* Fe₂Ta₂TiV [C2/m, no. 12]: AM05 (remark: doubtful: it includes the strain energy of another functional's geometry) E_mix (ref. TaVFe and TaTiFe, both Imma) -0.268 meV per atom